Simulation summary

Formula & System & Functional & Remark & Binding energy of the Cu 2p3/2 photoemission line (zero at the Fermi level, calibrated using one measured line) [eV] & Cu 2p3/2 CLS relative to the substrate component [eV] \\
\hline
clean Cu(100) surface & surface Cu atom (bonded to 8 Cu, and to F of the adsorbate; 0.1 Å above the adsorbate-free surface's top heavy atom; one of 4 alike) beside reacted NF3 (split into FN (on Cu) and 2 × F (on Cu)), adsorbed at an areal density of 0.99/nm² & RPBE ΔSCF on r2SCAN+rVV10 geometries & its lab check passed, but had no case like this; other products may be lower & 932.16 & -0.65 \\